formula & system & method & remark & adsorption energy of the intact molecule, negative when bound [eV] \\
\hline
a-SiO₂ with a surface OH coverage of 4.1 per nm² & SiH3Cl adsorbed, 1.45 nm² cell & optB88-vdW//r2SCAN+rVV10 & not checked against measurements; one patch of a glass that a learned potential made; the slab has a lower form & -0.67 \\